Computed values

interstitial H near the interfaces of Hf0.5Zr0.5O2 over SiO2 on Si(001), 6.5 Å into Si, measured from interface 1, the upper (001) Si face in contact with SiO2, 2 Si bonds (q = +1), 1 Si bonds (q = -1) by TASK (remark: one site in one model; shallow levels aren't counted; its depth differs with its charge) → stable charge state at the Si VBM 1 e, stable charge state at the Si CBM -1 e
H interstitial near the Si4O5N2–Si(001) interface, 2.4 Å into Si from interface 1, 2 Si bonds at q = +1, 1 Si bonds at q = -1 by HISS (remark: one site in one model; shallow levels aren't counted; its depth differs with its charge) → stable charge state at the Si VBM 1 e, stable charge state at the Si CBM -1 e
Si dangling bond (two Si and one O back bonds) near the interface of La-doped HfO2/SiO2/Si(001), 0.4 Å from the bottom SiO2/Si(001) interface (interface 4), on the Si side by HISS (remark: one site in one model; shallow levels aren't counted) → stable charge state at the Si VBM 1 e, stable charge state at the Si CBM 0.00 e
vacant N site with O introduced at the defect near the boundary between Si3N4 and (001)-oriented Si, 0.1 Å from interface 1 on the Si side by TASK (remark: one site in one model; shallow levels aren't counted) → stable charge state at the Si VBM 1 e, stable charge state at the Si CBM 0.00 e
a Si dangling bond (backed by three Si) near the interface of SiO2 on Si(001) (model 3), 0.9 Å into the Si from interface 2 by r²SCAN (remark: one site in one model; shallow levels aren't counted) → stable charge state at the Si VBM 0.00 e, stable charge state at the Si CBM -1 e
H interstitial near the HfO2–Si(001) interface, 3.7 Å into Si, measured from interface 1, the upper (001) Si face in contact with HfO2, 2 Si bonds (q = +1), 1 Si bonds (q = -1) by HSE06 (remark: one site in one model; shallow levels aren't counted; its depth differs with its charge) → stable charge state at the Si VBM 1 e, stable charge state at the Si CBM -1 e